Formula & Space group & System & Method & Surface energy γ [J/m2] \\
\hline
NbNiB & Cmcm & (150) surface, no spin & r2SCAN & 2.93 \\
Zr3Zn & I4/mmm & (001) surface & r2SCAN & 1.65 \\
In$_4$La(103) surface & Imma & - & r2SCAN & 0.70 \\
HfTa2C & Cmmm & (041) surface & r²SCAN+rVV10 & 3.12 \\
τ-boride Ni$_{21}$Hf$_2$B$_6$(100) surface & - & spin-restricted & PBEsol & 2.86 \\
CuMg17Zn9O27 & Cm & (11-1) surface & r2SCAN & 0.97 \\
AgInSnSe4 & I-4 & (110) surface & r²SCAN+rVV10 & 0.63 \\
HgInAlSe4 & I-4 & (100) surface & r²SCAN+rVV10 & 0.53 \\